DFT results

formula  symmetry  theory  average DOS within approximately ±0.2 eV of the Fermi level [states/eV per atom]  Fermi velocity averaged over the Fermi surface [10⁵ m/s]  G_VRH [GPa]  Hill-averaged Young's modulus [GPa]  C11 [GPa]  C12 [GPa]
CuIr2  P-3m1, trigonal  PBEsol  0.726  5.634  151.8  389.4  595.5  190.6